Q: What does DFT-r2SCAN give for a Ge dopant on an In site (Ge_In) in AlInO3 (R3m, No. 160) (dopant: Ge, 25%)?
A: The calculated widest band gap in the vicinity of the Fermi level is 2.669 eV and the calculated E_LUMO − E_HOMO is 0.000 eV.

Q: What does DFT-PBE give for a neutral interstitial N atom (N_i) in B2 AlPd (Pm-3m, No. 221) (periodic cell with 32 atoms)?
A: The mean density of states in a window of roughly ±0.4 eV centred on EF is 0.329 states/eV per atom.